First-principles data

Task: estimate the hybrid DFT (HSE06) result for O3-NaScO2 (R-3m).
Answer: calculated band gap 5.8 eV

Task: estimate the hybrid DFT (HSE06) result for KSbSe2 (C2/c).
Answer: calculated band gap 1.8 eV